| Crystal | System | Method | Remark | NQCC C_Q for ¹⁷O [MHz] | EFG asymmetry parameter η |
|---|---|---|---|---|---|
| a-InGaZnO₄ model prepared by cooling at 3 K/ps | O atom (bonded to 2 Ga and 1 Zn; 3.16 Å from the defect) at an O vacancy (charge +2; the missing O was bonded to 1 In, 2 Ga and 1 Zn; nearest metals In at 2.2 Å, Zn at 2.4 Å, Ga at 2.5 Å, Ga at 2.8 Å and In at 3.1 Å) | r2SCAN meta-GGA | such values missed their lab check; a learned potential made the glass | 4.85 | 0.34 |